First-principles data

r2SCAN+rVV10 gives YNBr (space group No. 12) a magnetic moment of 0.0 μB per atom. DFT (r2SCAN) predicts that Ni3TeI5 (space group No. 157) has a magnetic moment of 0.0 μB per atom. r2SCAN+D4 predicts that CdOHBr (space group No. 186) has a magnetic moment of 0.0 μB per atom. DFT (r2SCAN) gives TcSrN3 (space group No. 15) a magnetic moment of 0.0 μB per atom. DFT (r2SCAN) predicts that Cu2Li3O4 (space group No. 12) has a magnetic moment of 0.0 μB per atom. DFT (r2SCAN) predicts that TaNb4SiB2 (space group I4/mcm) has a magnetic moment of 0.0 μB per atom. DFT-PBE gives Nb5C4S (space group R3m) a magnetic moment of 0.0 μB per atom. DFT-PBE predicts that MnCsCl3 (space group No. 221) has a magnetic moment of 0.0 μB per atom. r2SCAN+rVV10 gives TaInS2 (space group No. 194) a magnetic moment of 0.0 μB per atom. DFT (r2SCAN) gives OsSrO2N (space group No. 10) (remark: the magnetic order is undecided) a magnetic moment of 0.0 μB per atom. DFT (r2SCAN) gives Al3Ga2Ti2Ge (space group No. 115) a magnetic moment of 0.0 μB per atom. DFT (r2SCAN) predicts that GaCo4Fe2As (space group No. 123) has a magnetic moment of 1.5 μB per atom. r2SCAN+U+rVV10 gives InFeBr3 (space group No. 62) a magnetic moment of 0.0 μB per atom. r2SCAN+rVV10 gives K7Rb2Cl11 (space group No. 2) a magnetic moment of 0.0 μB per atom. DFT (r2SCAN) predicts that VPbLiO4 (space group No. 43) has a magnetic moment of 0.0 μB per atom. r2SCAN+U predicts that WMnNaBr6 (space group No. 149) has a magnetic moment of 0.2 μB per atom. PBE+U predicts that 2H-MnBaO3 (space group No. 194) has a magnetic moment of 0.0 μB per atom. r2SCAN0 predicts that RaLiF3 (space group No. 194) has a magnetic moment of 0.0 μB per atom. DFT (r2SCAN) predicts that Mg2Ru5Sn3 (space group R-3m) has a magnetic moment of 0.0 μB per atom. DFT-PBE gives D03-type GaV3 a magnetic moment of 0.0 μB per atom. DFT-PBE predicts that Au6U2Ba (space group No. 191) has a magnetic moment of 0.0 μB per atom. DFT (r2SCAN) predicts that HfCoCuGa (space group P3m1) has a magnetic moment of 0.3 μB per atom. DFT (r2SCAN) predicts that BaVS3 (space group C2/c) has a magnetic moment of 0.0 μB per atom. DFT (r2SCAN) predicts that BeAgKF5 (space group No. 15) has a magnetic moment of 0.0 μB per atom. DFT (r2SCAN) predicts that Zr2Te (space group No. 194) has a magnetic moment of 0.0 μB per atom. DFT (r2SCAN) predicts that SnNa2F6 (space group No. 136) has a magnetic moment of 0.0 μB per atom. DFT (r2SCAN) gives NiNa2C2 (space group No. 164) a magnetic moment of 0.0 μB per atom. DFT (r2SCAN) predicts that CoTa2B5 (space group No. 63) has a magnetic moment of 0.0 μB per atom. DFT-PBE predicts that TlI (space group No. 216) has a magnetic moment of 0.0 μB per atom. DFT (r2SCAN) predicts that KPt4As2 (space group R-3m) has a magnetic moment of 0.0 μB per atom. r2SCAN+U predicts that WCrBa2O6 (space group No. 139) (remark: the magnetic order is undecided) has a magnetic moment of 0.0 μB per atom. r2SCAN+U predicts that FeMnO3 (space group No. 5) has a magnetic moment of 0.0 μB per atom.